[r2SCAN+U] Ca4MnF10 (#166): density = 3.44 g/cm³, energy above competing phases = 11 meV/atom
[HSEsol] Ag4Zn7In4SnTe16 (#1), spin-paired calculation: density = 5.89 g/cm³